Computed values

At the optB88-vdW//rev-vdW-DF2 level, an adlayer of atomic Rh on Rh(100) (supercell area of 1.16 nm²) (remark: not checked against measurements) shows an average formation energy per adsorbate at a coverage of 0.9 nm⁻², relative to bulk Rh of 0.76 eV, an average formation energy per adsorbate at a coverage of 13.8 nm⁻², relative to bulk Rh of -0.01 eV and an average formation energy per adsorbate at a coverage of 17.2 nm⁻², relative to bulk Rh of 0.10 eV.

According to r2SCAN+rVV10//rev-vdW-DF2, the NH2-covered Al/Cu-terminated η2-CuAl(001) surface (axes b < c < a) (supercell area of 1.23 nm²) (remark: not checked against measurements; at best metastable in rev-vdW-DF2; may be far too high, as forms that rebuild the surface were set aside) has an integral formation energy per adsorbate at 12.2 nm⁻², NH3(g)/H2(g) references of -0.49 eV.